With r²SCAN+rVV10, we obtain for diamond(111), with one H on each top C atom, after adsorbing 1.1 HCl per nm² (0.88 nm² cell) (remark: a rebuilt layer, which a real surface needn't reach; from a provisional projection) a pre-modification mean ICOHP of the C-C back bonds that survive, at surface C that becomes bonded to 1 added Cl of -10.78 eV and an average back-bond ICOHP to C after surface modification (unbroken bonds, surface C with 1 added Cl) of -11.09 eV. Calculations on initially bare 4H-SiC(11-20), after adsorbing 14.9 HCl per nm² (1.07 nm² cell) with r²SCAN+rVV10 (remark: a rebuilt layer, which a real surface needn't reach; from a provisional projection) yield a back-bond strength as mean ICOHP before modification, Si–C bonds that stay intact at surface Si bonding to 1 added Cl of -8.01 eV and a mean ICOHP of the intact Si–C back bonds after modification, for surface Si bonded to 1 added Cl of -7.23 eV.